Calculated properties

When (CH₃)₂NNH₂* → CH₃N(CH₂)NH₂* + H* on Mo(110) precovered with 1.7 C₆H₆/nm² (1.75 nm² cell) is calculated with harmonic transition-state theory on rev-vdW-DF2 (remark: this method missed its lab check on clean surfaces' barriers; may be too fast, as any rise to the separated fragments isn't counted), the decadic logarithm of the forward rate coefficient in s⁻¹ at 200 °C is 10.2, the decadic logarithm of the forward rate coefficient in s⁻¹ at 300 °C is 10.6 and the decadic logarithm of the forward rate coefficient in s⁻¹ at 400 °C is 10.9.
We ran harmonic transition-state theory on RPBE//rev-vdW-DF2 on the reaction NH2* + O* → NH* + OH* on Al/Cu-terminated θ-CuAl2(101) and found that its log10 of the site-normalized forward rate constant in s⁻¹ at unit coverages, 200 °C is -1.9, its log10 of the site-normalized forward rate constant in s⁻¹ at unit coverages, 300 °C is 0.6, its log10 of the site-normalized forward rate constant in s⁻¹ at unit coverages, 400 °C is 2.4 and its lg(k$_{rev}$/s⁻¹) at 300 °C, site-normalised, unit coverages is 4.1.
We ran harmonic transition-state theory on rev-vdW-DF2 on the elementary step *SiCl$_{2}$ → *SiCl + *Cl on tetragonal-phase MoSi$_{2}$(110) with mixed Mo/Si termination (remark: this method missed its lab check on barriers) and found that its decadic logarithm of the forward rate coefficient in s⁻¹ at 200 °C is 11.4, its decadic logarithm of the forward rate coefficient in s⁻¹ at 300 °C is 11.7, its decadic logarithm of the forward rate coefficient in s⁻¹ at 400 °C is 11.8, its lg(k$_{rev}$/s⁻¹) at 300 °C, site-normalised, unit coverages is 8.4 and its log10 of the fraction of gas-phase collisions with the surface that lead to reaction at 300 °C is 0.0.
We ran harmonic transition-state theory on rev-vdW-DF2 on RhCl(PF₃)₂* → Rh(PF₃)₂* + Cl* on Rh(111) precovered with 7.6 CO/nm² (1.57 nm² cell) (remark: this method missed its lab check on clean surfaces' barriers; may be too fast, as any rise to the separated fragments isn't counted) and found that its decadic logarithm of the forward rate coefficient in s⁻¹ at 200 °C is 10.5, its decadic logarithm of the forward rate coefficient in s⁻¹ at 300 °C is 10.9, its decadic logarithm of the forward rate coefficient in s⁻¹ at 400 °C is 11.2 and its log10 of the reactive sticking probability at 300 °C, assuming no blocking by the layer is 0.0.
We ran harmonic transition-state theory on rev-vdW-DF2 on the Langmuir–Hinshelwood step IrCl(CO)$_{3}$* + Si* → Ir(CO)$_{3}$* + SiCl* on the (111) surface of Ir precovered with 7.8 Si per nm² (periodic surface cell of 1.03 square nanometres) (remark: this method missed its lab check on clean surfaces' barriers; a bond is so stretched that an adsorbate may be little more than its pieces; it may split as it lands; the barrier may be far too high, as the path may not begin at the reactant's lowest pose; only an estimate, as no saddle converged; may be too fast, as any rise to the separated fragments isn't counted) and found that its log10 of the site-normalized forward rate constant in s⁻¹ at unit coverages, 200 °C is 3.8, its log10 of the site-normalized forward rate constant in s⁻¹ at unit coverages, 300 °C is 5.3 and its log10 of the site-normalized forward rate constant in s⁻¹ at unit coverages, 400 °C is 6.4.
When CH$_{2}$N(ads) → HCN(ads) + H(ads) on Al/Cu-terminated η2-CuAl(001) in the b < c < a axis setting is calculated with harmonic transition-state theory on r2SCAN+rVV10//rev-vdW-DF2 (remark: the same calculation in rev-vdW-DF2 missed its lab check on barriers), the decadic logarithm of the forward rate coefficient in s⁻¹ at 200 °C is -0.4, the decadic logarithm of the forward rate coefficient in s⁻¹ at 300 °C is 2.0, the decadic logarithm of the forward rate coefficient in s⁻¹ at 400 °C is 3.6 and the lg(k$_{rev}$/s⁻¹) at 300 °C, site-normalised, unit coverages is 7.0.
When Ti(CH$_{3}$)Cl$_{3}$(ads) → TiCl$_{3}$(ads) + CH$_{3}$(ads) on the Al-terminated (110) surface of Al$_{3}$Ti at a CH$_{3}$ precoverage of 7.1 nm⁻² (periodic surface cell of 1.4 square nanometres) is calculated with harmonic transition-state theory on r2SCAN+rVV10//rev-vdW-DF2 (remark: the same calculation in rev-vdW-DF2 missed its lab check on clean surfaces' barriers; an adsorbed state may be short-lived; the layer has a lower arrangement that the search missed; the saddle has no imaginary mode on a rigid slab; the program warned about an electronic state; the search may have missed a lower arrangement of the layer; the layer is metastable; a lower path may have been missed; may be too fast, as any rise to the separated fragments isn't counted), the decadic logarithm of the forward rate coefficient in s⁻¹ at 200 °C is -1.0, the decadic logarithm of the forward rate coefficient in s⁻¹ at 300 °C is 1.3 and the decadic logarithm of the forward rate coefficient in s⁻¹ at 400 °C is 2.9.
We ran harmonic transition-state theory on r2SCAN+rVV10//rev-vdW-DF2 on the reaction Ru(dmbd)(CO)3* → Ru(dmbd)(CO)2* + CO* on Al-terminated RuAl(100) precovered with 1.9 CH3CH(CH2)CH3 per nm² (1.61 nm² cell, dmbd: 2,3-dimethylbutadiene) (remark: the same calculation in rev-vdW-DF2 missed its lab check on clean surfaces' barriers; the saddle has no imaginary mode on a rigid slab; may be too fast, as any rise to the separated fragments isn't counted) and found that its decadic logarithm of the forward rate coefficient in s⁻¹ at 200 °C is 6.5, its decadic logarithm of the forward rate coefficient in s⁻¹ at 300 °C is 7.6 and its decadic logarithm of the forward rate coefficient in s⁻¹ at 400 °C is 8.3.
When the AlBrI* → AlI* + Br* step on Al-terminated D0₂₃-ZrAl$_{3}$(110) is calculated with harmonic transition-state theory on rev-vdW-DF2 (remark: this method missed its lab check on barriers), the decadic logarithm of the forward rate coefficient in s⁻¹ at 200 °C is 9.6, the decadic logarithm of the forward rate coefficient in s⁻¹ at 300 °C is 10.1, the decadic logarithm of the forward rate coefficient in s⁻¹ at 400 °C is 10.5 and the lg(k$_{rev}$/s⁻¹) at 300 °C, site-normalised, unit coverages is 11.1.
When the O-transfer step from adsorbed HCOOH to the Pt(111) surface, HCOOH* → CHOH* + O* is calculated with harmonic transition-state theory on optB88-vdW//rev-vdW-DF2 (remark: the same calculation in rev-vdW-DF2 missed its lab check on barriers), the decadic logarithm of the forward rate coefficient in s⁻¹ at 200 °C is -4.1, the decadic logarithm of the forward rate coefficient in s⁻¹ at 300 °C is -1.4, the decadic logarithm of the forward rate coefficient in s⁻¹ at 400 °C is 0.6, the lg(k$_{rev}$/s⁻¹) at 300 °C, site-normalised, unit coverages is 6.6 and the log10 of the fraction of gas-phase collisions with the surface that lead to reaction at 300 °C is -12.4.
We ran harmonic transition-state theory on r2SCAN+rVV10//rev-vdW-DF2 on Mo(NH$_{3}$)P(PF$_{3}$)$_{4}$(ad) → Mo(NH$_{3}$)(PF$_{3}$)$_{4}$(ad) + P(ad) on β-Mo$_{2}$N(001) (Mo/N-terminated) (remark: the same calculation in rev-vdW-DF2 missed its lab check on barriers) and found that its decadic logarithm of the forward rate coefficient in s⁻¹ at 200 °C is 3.5, its decadic logarithm of the forward rate coefficient in s⁻¹ at 300 °C is 5.1, its decadic logarithm of the forward rate coefficient in s⁻¹ at 400 °C is 6.3 and its lg(k$_{rev}$/s⁻¹) at 300 °C, site-normalised, unit coverages is 3.7.
When the reaction Ru(CH3)Cp(CO)2* → Ru(CH2)Cp(CO)2* + H* on Ru(0001) precovered with 7.5 NH per nm² (periodic surface cell of 1.59 square nanometres) is calculated with harmonic transition-state theory on optB88-vdW//rev-vdW-DF2 (remark: the same calculation in rev-vdW-DF2 missed its lab check on clean surfaces' barriers; the layer has a lower arrangement that the search missed; may be too fast, as any rise to the separated fragments isn't counted), the decadic logarithm of the forward rate coefficient in s⁻¹ at 200 °C is 1.7, the decadic logarithm of the forward rate coefficient in s⁻¹ at 300 °C is 3.6, the decadic logarithm of the forward rate coefficient in s⁻¹ at 400 °C is 4.9 and the log10 of the reactive sticking probability at 300 °C, assuming no blocking by the layer is 0.0.
We ran harmonic transition-state theory on optB88-vdW//rev-vdW-DF2 on the reaction Sc(Me-amd)Cp2* → ScCp2* + Me-amd* on Sc/Si-terminated ScSi(010) (axes c < a < b) (Me-amd: N,N'-dimethylacetamidinate) (remark: the same calculation in rev-vdW-DF2 missed its lab check on barriers; an adsorbate's ring lies on the surface, and has nearly left its metal) and found that its decadic logarithm of the forward rate coefficient in s⁻¹ at 200 °C is 4.7, its decadic logarithm of the forward rate coefficient in s⁻¹ at 300 °C is 6.3 and its decadic logarithm of the forward rate coefficient in s⁻¹ at 400 °C is 7.5.
When the splitting of adsorbed SiHBr$_{3}$ into adsorbed SiBr$_{3}$ and one hydrogen adatom on the silicon-terminated (210) face of HfSi (axis lengths b < c < a) is calculated with harmonic transition-state theory on rev-vdW-DF2 (remark: this method missed its lab check on barriers; it probably has a faster way to split), the decadic logarithm of the forward rate coefficient in s⁻¹ at 200 °C is 12.4, the decadic logarithm of the forward rate coefficient in s⁻¹ at 300 °C is 12.4, the decadic logarithm of the forward rate coefficient in s⁻¹ at 400 °C is 12.4, the lg(k$_{rev}$/s⁻¹) at 300 °C, site-normalised, unit coverages is 8.6 and the log10 of the fraction of gas-phase collisions with the surface that lead to reaction at 300 °C is 0.0.
We ran harmonic transition-state theory on optB88-vdW//rev-vdW-DF2 on CH$_{2}$NH* → CH$_{2}$* + NH* on Al-terminated NiAl(100) (remark: the same calculation in rev-vdW-DF2 missed its lab check on barriers) and found that its decadic logarithm of the forward rate coefficient in s⁻¹ at 200 °C is 0.5, its decadic logarithm of the forward rate coefficient in s⁻¹ at 300 °C is 2.9, its decadic logarithm of the forward rate coefficient in s⁻¹ at 400 °C is 4.6, its lg(k$_{rev}$/s⁻¹) at 300 °C, site-normalised, unit coverages is -3.0 and its log10 of the fraction of gas-phase collisions with the surface that lead to reaction at 300 °C is 0.0.
When *CH$_{3}$C(C)CH$_{2}$ → *CH$_{3}$C(C)CH + *H on Mo$_{5}$Si$_{3}$(110) (Si-terminated) is calculated with harmonic transition-state theory on optB88-vdW//rev-vdW-DF2 (remark: the same calculation in rev-vdW-DF2 missed its lab check on barriers), the decadic logarithm of the forward rate coefficient in s⁻¹ at 200 °C is 1.2, the decadic logarithm of the forward rate coefficient in s⁻¹ at 300 °C is 3.5, the decadic logarithm of the forward rate coefficient in s⁻¹ at 400 °C is 5.1 and the lg(k$_{rev}$/s⁻¹) at 300 °C, site-normalised, unit coverages is 3.6.
When Ni(CO)$_{3}$* → Ni(CO)$_{2}$* + CO* on Al-terminated Ni$_{2}$Al$_{3}$(10-11) is calculated with harmonic transition-state theory on r2SCAN+rVV10//rev-vdW-DF2 (remark: the same calculation in rev-vdW-DF2 missed its lab check on barriers; a bond is so stretched that an adsorbate may be little more than its pieces), the decadic logarithm of the forward rate coefficient in s⁻¹ at 200 °C is 9.4, the decadic logarithm of the forward rate coefficient in s⁻¹ at 300 °C is 10.0 and the decadic logarithm of the forward rate coefficient in s⁻¹ at 400 °C is 10.5.
We ran harmonic transition-state theory on rev-vdW-DF2 on the reaction AlH3(N(CH3)3)* → AlH3* + N(CH3)3* on Al/Sc-terminated Al3Sc(111) precovered with 2.5 acac per nm² (2.03 nm² cell, acac: acetylacetonate) (remark: this method missed its lab check on clean surfaces' barriers; it may split as it lands; the barrier may be too high, as the path starts above the reactants' lowest state; may be too fast, as any rise to the separated fragments isn't counted) and found that its decadic logarithm of the forward rate coefficient in s⁻¹ at 200 °C is -1.0, its decadic logarithm of the forward rate coefficient in s⁻¹ at 300 °C is 1.5 and its decadic logarithm of the forward rate coefficient in s⁻¹ at 400 °C is 3.2.
When the splitting of adsorbed Ta(CH$_{3}$)$_{2}$ into adsorbed Ta(CH$_{2}$)(CH$_{3}$) and one hydrogen adatom on the nitrogen-terminated (10-11) plane of epsilon-phase TaN is calculated with harmonic transition-state theory on r2SCAN+rVV10//rev-vdW-DF2 (remark: the same calculation in rev-vdW-DF2 missed its lab check on barriers), the decadic logarithm of the forward rate coefficient in s⁻¹ at 200 °C is 9.4, the decadic logarithm of the forward rate coefficient in s⁻¹ at 300 °C is 10.1, the decadic logarithm of the forward rate coefficient in s⁻¹ at 400 °C is 10.5 and the lg(k$_{rev}$/s⁻¹) at 300 °C, site-normalised, unit coverages is 3.8.
When the reaction CoH(PF3)4* → CoH(PF3)3* + PF3* on Co/Si-terminated CoSi(100) precovered with 15.4 Si per nm² (1.56 nm² cell) is calculated with harmonic transition-state theory on r2SCAN+rVV10//rev-vdW-DF2 (remark: the same calculation in rev-vdW-DF2 missed its lab check on clean surfaces' barriers; the layer is metastable; a lower path, on which other bonds change too, may exist; the slab's lower magnetic state isn't used), the decadic logarithm of the forward rate coefficient in s⁻¹ at 200 °C is -4.6, the decadic logarithm of the forward rate coefficient in s⁻¹ at 300 °C is -1.4, the decadic logarithm of the forward rate coefficient in s⁻¹ at 400 °C is 0.9, the lg(k$_{rev}$/s⁻¹) at 300 °C, site-normalised, unit coverages is -6.3 and the log10 of the fraction of gas-phase collisions with the surface that lead to reaction at 300 °C is -13.1.
We ran harmonic transition-state theory on RPBE//rev-vdW-DF2 on the reaction SiH$_{3}$CH$_{3}$* → CH$_{3}$* + SiH$_{3}$* on Si-terminated MnP-type RhSi(011) (b < a < c) with 12.6 Si per nm² preadsorbed (periodic surface cell of 1.58 square nanometres) (remark: the search may have missed a lower arrangement of the layer; the reactant is unbound in this method, so this means little) and found that its decadic logarithm of the forward rate coefficient in s⁻¹ at 200 °C is -7.3, its decadic logarithm of the forward rate coefficient in s⁻¹ at 300 °C is -4.0 and its decadic logarithm of the forward rate coefficient in s⁻¹ at 400 °C is -1.7.
When CH$_{3}$CH(CH$_{2}$)NCHCH* dissociation to CH$_{3}$C(CH$_{2}$)NCHCH* and H* on NiSi(010) with mixed Ni/Si termination (indexed with b < a < c) is calculated with harmonic transition-state theory on r2SCAN+rVV10//rev-vdW-DF2 (remark: the same calculation in rev-vdW-DF2 missed its lab check on barriers), the decadic logarithm of the forward rate coefficient in s⁻¹ at 200 °C is 4.5, the decadic logarithm of the forward rate coefficient in s⁻¹ at 300 °C is 6.0, the decadic logarithm of the forward rate coefficient in s⁻¹ at 400 °C is 7.1 and the lg(k$_{rev}$/s⁻¹) at 300 °C, site-normalised, unit coverages is 6.2.
When the splitting of surface-bound WOF$_{4}$ into adsorbed WOF$_{3}$ and one fluorine adatom on the silicon-terminated (112) face of tetragonal WSi$_{2}$ precovered with 12.1 oxygen atoms per square nanometer (periodic surface cell of 1.24 square nanometres) is calculated with harmonic transition-state theory on optB88-vdW//rev-vdW-DF2 (remark: the same calculation in rev-vdW-DF2 missed its lab check on clean surfaces' barriers; the surface itself rearranges; an adsorbed state may be short-lived; it may split as it lands; the barrier may be too high, as the path starts above the reactants' lowest state; the layer rearranges into a higher form than its reference, and a lower one may exist; may include a further rebuilding of the surface; DFT didn't follow the whole path; an earlier saddle may be higher), the decadic logarithm of the forward rate coefficient in s⁻¹ at 200 °C is 0.9, the decadic logarithm of the forward rate coefficient in s⁻¹ at 300 °C is 2.9 and the decadic logarithm of the forward rate coefficient in s⁻¹ at 400 °C is 4.4.
When the reaction AlHCl2* → AlCl2* + H* on Co(0001) is calculated with harmonic transition-state theory on optB88-vdW//rev-vdW-DF2 (remark: the same calculation in rev-vdW-DF2 missed its lab check on barriers; a bond is so stretched that an adsorbate may be little more than its pieces; no saddle, as the path falls straight to the products), the decadic logarithm of the forward rate coefficient in s⁻¹ at 200 °C is 12.5, the decadic logarithm of the forward rate coefficient in s⁻¹ at 300 °C is 12.4 and the decadic logarithm of the forward rate coefficient in s⁻¹ at 400 °C is 12.3.